crystal, space group, case, functional, remark, computed band gap E_g [eV], expt.
La2FeAlO6, R-3, +1.5% biaxial strain in the (0001) plane, hybrid DFT (HSE06), not the ground state, 3.6, -
Ta3Ru5B2, P4/mbm, -3.6% uniaxial strain along [110], DFT (r2SCAN), -, 0.0, -
NaNbO3, R3m, +0.8% biaxial strain in the (0001) plane, PBE0, -, 4.5, unstrained NaNbO3 (Pbcm): band gap 3.4 eV (approximate typical value)
LiZn, Pm-3m, -, PBE+D3(BJ), -, 0.0, -
B2 YRh, Pm-3m, at 4 GPa, DFT (LDA), -, 0.0, -
thenardite (disodium sulfate), -, "+3% biaxial strain in the (001) plane, other dimensions held", HSE06@PBE, -, 6.9, -
In2BPAs2, I-4m2, -, HSE06+D3(BJ), -, 0.5, -
Ta2SSe3, P3m1, -, DFT (LDA), -, 0.0, -
Cd4S2SeTe, Pmmm, -, PBEsol+SOC, -, 0.0, -
TiSn2Se6, C2/m, -, rev-vdW-DF2, -, 0.0, -
zinc metasilicate, Ibam, +2% biaxial strain in the (100) plane, PBE0@PBE, -, 6.1, -
GeSiO4, Cmmm, -, DFT (r2SCAN), -, 4.0, -
Pb4SSe2Te, C2/m, -, DFT (PBE), -, 0.4, -
TaTiO4, Cmmm, -, DFT (PBE), -, 0.0, -
Be2ZnCd3Se6, P1, -, HSE06@PBE, -, 2.3, -
HfZrSe4, -, "sheet, +2.4% biaxial strain in its plane", DFT (PBE), -, 0.8, -